Ag2 Ga2 Sc1 (space group I4/mmm) by PBEsol => volume 18 A^3/atom